Computed values

Crystal  System  Method  Result
second intermediate in the aqueous oxidation of the Si-Ge bond of Si(OH)-Ge at a corner of a ten-atom cage cut from silicon and capped with H, as on a (111) face, with Si elsewhere (a cluster model of SiGe) by H2O2  3 further explicit waters, etchant at 1 mol/L, multistep oxidation; at this point: adduct  B3LYP-D4/C-PCM  Si-Ge distance (bond to the leaving group) 2.530 Å
the first intermediate in the aqueous cleavage of the Si-Ge bond of Si(GeH3)(OH)2-GeH3 (a cluster model of SiGe) by F⁻  6 further explicit waters, etchant at 1 mol/L, associative path; at this point: adduct  B3LYP-D4/C-PCM  Si-Ge distance (bond to the leaving group) 2.421 Å; Si-F distance (new bond) 1.794 Å; angle between the new bond and the bond to the leaving group 86 degrees
transition state in the aqueous oxidation of the Si-Ge bond of SiH3-GeH3 (a cluster model of SiGe) by ClO⁻  3 further explicit waters, etchant at 1 mol/L, one-step oxidation; at this point: Si-O forms, Ge-O forms, Si-Ge breaks and O-Cl breaks  B3LYP-D4/C-PCM  Si-Ge distance (bond to the leaving group) 2.484 Å; magnitude of the imaginary frequency 347 cm-1; Si-O distance (forming bond) 1.833 Å; angle between the forming bond and the bond to the leaving group 77 degrees
first transition state in the aqueous oxidation of the Si-Ge bond of Si(GeH3)2(OH)-GeH3 (a cluster model of SiGe) by H2O2 with HCl  3 further explicit waters, etchant at 1 mol/L, its parts already together, multistep oxidation; at this point: Si-O forms and H transfer  B3LYP-D4/C-PCM  Si-Ge distance (bond to the leaving group) 2.395 Å; magnitude of the imaginary frequency 363 cm-1; Si-O distance (forming bond) 1.927 Å; angle between the forming bond and the bond to the leaving group 95 degrees